| formula | space group | case | functional | remark | result |
|---|---|---|---|---|---|
| Ta(110) (clean surface) | - | ordered monolayer of the carboxylic acid C3H6O2 (R-COOH → RCOO* + ½ H2, R = ethyl) | r²SCAN+rVV10 on rev-vdW-DF2 geometries | not checked against measurements; a small difference, which magnifies errors; at one density or more, a carboxylate has bent over, and binds through its carbon too | incremental reaction energy per added molecule (3.72 → 4.35 nm⁻², negative if exothermic) -2.9 eV; incremental reaction energy per added molecule (4.35 → 5.21 nm⁻², negative if exothermic) -2.8 eV |
| clean (10-10) surface of β-Si3N4 | - | C atom (bonded to H, 2 C and Ru; one of 10 alike) of intact adsorbed RuCp2, adsorption density 0.76 nm⁻² | PBEsol ΔSCF on r²SCAN+rVV10 geometries | not checked against measurements | core-level C 1s binding-energy shift (relative to C bonded to H, 2 C and Ru in gaseous RuCp2) 1.38 eV |
| isolated Mo adatom on Cu(100) with 25% Cr in the top layer | - | - | RPBE | not checked against measurements; the program warned about an electronic state; functionals disagree on its spin; the added element's arrangement is assumed | exchange-mechanism migration barrier of the adatom at the surface 0.559 eV |
| non-crystalline Al2O3 on the (-201) plane of beta-phase Ga2O3 | - | O atom (bonded to 3 Ga at 1.88 to 1.91 Å; 2.7 Å from the defect's centre; 1.0 Å into the β-Ga2O3 from the interface) at interstitial H (charge -1; 1.1 Å into the amorphous Al2O3 from the interface) in a stack | HSE06 ΔSCF | atoms' shifts narrowly missed their lab check; one small model of the interface; the glass has partly ordered | O 1s chemical shift relative to the same atom in the absence of the defect -0.66 eV |
| O vacancy near the interface of HfO2/SiO2 on Si(001) (model 2) | - | 0.5 Å into the amorphous SiO2 from interface 1, the upper (001) face of Si against SiO2, total charge 0, reaction: Si-Si + H2O → Si-OH + H-Si | r²SCAN + harmonic transition-state theory | one path at one site in one model; the bonds that change differ from those named; only H's modes are counted; no tunnelling; not checked against measurements | factor by which the forward reaction is faster with hydrogen than with deuterium at 125 °C 4.5; factor by which the forward reaction is faster with hydrogen than with deuterium at 400 °C 2.6; reverse H/D kinetic isotope effect at 125 °C 2.1; reverse H/D kinetic isotope effect at 400 °C 1.7 |
| cubic Y2O3 | Ia-3, #206 | pair made of Y-site Al and O-site N, most favourable atomic arrangement for each defect charge | HSE06 hybrid DFT | the supercell may bias an open shell's anisotropy; not checked against measurements | min. slope of formation energy vs. (001) biaxial tensile strain across orientational variants of the defect, charge 0 68 meV/%; biaxial strain coefficient of the defect formation energy ((001) plane, tensile positive), highest value over all orientations, charge state 0 130 meV/%; lowest slope of formation energy vs. tensile strain among defect orientations, uniaxial stress along [110], charge 0 14 meV/%; maximum ∂E_form/∂ε over orientations, uniaxial tension along [110] with lateral relaxation, charge state 0 69 meV/% |
| H interstitial near the amorphous HfO2/monolayer WS2 interface | - | 0.4 Å deep on the ML WS2 side of interface 1, +1 charge state bonded to 1 O, -1 charge state bonded to 1 Hf | TASK | one site in one model; one charge is only metastable; the same calculation in HSE06 missed its lab check | (+1/0) charge transition level above the VBM of monolayer WS2 3.88 eV |
| bare NiO(100) | - | reaction Ni* + 2 HCl(g) + PMe3(g) → Ni vacancy holding 2 H + NiCl2(PMe3)(g) at a top Ni atom (originally bonded to 5 O), 1.38 nm² cell | rev-vdW-DF2//r²SCAN+rVV10 | not checked against measurements; a structure isn't fully relaxed; another spin state is close in energy | ΔE_rxn per atom removed (overall reaction) -1.76 eV |
| wet-etch step in which the Ge-O bond of the SiGe oxide model Ge(OH)3-OSiH3 is acid-hydrolyzed with aqueous H3O⁺ | - | extra explicit waters: 6, etchant: 1 M, mechanism: associative | r²SCAN-D4/SMD//B3LYP-D4 | this method missed its lab check; probably too high, as the hydronium must stay beside the bond | largest free energy barrier at 25 °C measured from the reactants or any preceding minimum 36.7 kJ/mol; log10 of the Eyring rate constant per bond (s⁻¹) at 25 °C and 1 M etchant 6.4 |
| anatase-type TiO2 with Ti-site co-doping by 1 Sr and 2 Ta per 16 formula units | - | energetically preferred among sampled configurations, mechanically free | r²SCAN+rVV10 | this method missed its lab check; the rutile cell can't hold a distortion that may lower it; these methods wrongly put other TiO2 phases below rutile | energy with the rutile phase taken as zero -5.3 meV per formula unit |
| rhombohedral LaAlO3 | - | La-site Ca, most favourable atomic arrangement for each defect charge | HSEsol | rough, as the host's stress is far from linear; the supercell may bias an open shell's anisotropy; not checked against measurements | lowest eigenvalue of the elastic dipole tensor in charge state 0 (positive for lattice expansion) -9.1 eV; intermediate eigenvalue of the elastic dipole tensor in charge state 0 (positive for lattice expansion) -0.8 eV; maximum eigenvalue of the elastic dipole tensor Pij for q = 0 (positive = expansive) 2.7 eV |
| amorphous InGaZnO4 surface at a coverage of 6.9 OH per nm² | - | Cl atom (bonded to Ta; Cl-Ta 2.29 Å; one of 2 alike) of intact adsorbed TaCl5, adsorption density 0.86 nm⁻² | r²SCAN ΔSCF on r²SCAN+rVV10 geometries | not checked against measurements; one small patch, and a learned potential made the glass; the surface is metastable, as it has a lower form; at best metastable, as a reacted form is lower; a bond of the surface opens | Cl 2p3/2 core-level shift vs. the mean of the 5 Cl atoms bonded to Ta in gas-phase TaCl5 -2.00 eV; Cl 2p3/2 CLS, initial-state component, relative to Cl bonded to Ta in TaCl5(g), 5-atom mean -1.12 eV; CLS_FS of Cl 2p3/2 with respect to Cl bonded to Ta in gaseous TaCl5, a mean over 5 such atoms -0.88 eV |
| lateral Co transport along the coincidence interface of the (111) face of Cu with the Si-terminated (111) face of 3C-SiC | - | 13:9 heterointerface supercell, azimuthal angle 13.9°, misfit strain of -1.4% and -1.4% accommodated in SiC | RPBE | the same calculation in r2SCAN missed its lab check; an idealized interface | E_seg relative to the most stable bulk Cu site (negative = bound) -0.40 eV |
| amorphous mixed oxide of indium, gallium and zinc in the atomic proportions 1:4:1 | - | O atom (neighbours Ga at 1.88 Å (which has 4 O), Ga at 1.96 Å (5 O), Ga at 2.02 Å (5 O); 2.61 Å from the defect) at an O vacancy (charge +2; the missing O was bonded to 1 In and 2 Ga; nearest metals In at 1.8 Å, Ga at 2.2 Å, Ga at 2.5 Å, In at 3.2 Å and Ga at 3.5 Å) | LAK on r²SCAN geometries | such values missed their lab check; a learned potential made the glass; includes a lasting rearrangement of the glass | C_Q(¹⁷O) 7.10 MHz; asymmetry parameter η of the electric field gradient tensor 0.33 |
| interstitial hydrogen near the interface between amorphous ZrO2 and the underlying amorphous Al2O3 | - | depth of 0.3 Å in amorphous Al2O3 from interface 2, 1 O neighbor(s) in charge state +1, 2 Zr neighbor(s) in charge state -1 | r2SCAN meta-GGA | one site in one model; its depth differs with its charge; the same calculation in HSE06 missed its lab check | (+1/-1) charge transition level above the a-ZrO2 VBM 2.83 eV |
| MgO | Fm-3m | N on O's site next to interstitial H, charge -1, spin 1/2, about Cs symmetry, nucleus: Mg with 1 H at 1.85 Å, 1 N at 2.03 Å and 5 O at 2.09 to 2.26 Å, 1.85 Å from the atom with the most spin | HSE06 hybrid DFT | this charge is never the stable one; the isotropic part lacks core polarization | principal value of A(²⁵Mg) with the lowest magnitude 0.88 MHz; ²⁵Mg principal hyperfine coupling constant of intermediate magnitude 0.90 MHz; ²⁵Mg HFC principal component Aii (largest in magnitude) -1.60 MHz |